We ran HSE06 on NaAg2TiF7 (Cm) (remark: doubtful: it includes the strain energy of another functional's geometry) and found that its formation energy referenced to the R3m phases of Ag3TiF7 and Na3TiF7 is -5.599 meV/atom.